Simulation summary

Within PBEsol, TaGaSn2O6 (space group No. 123) (remark: doubtful: it includes the strain energy of another functional's geometry) is found to have an enthalpy of formation of -1.99 eV per atom.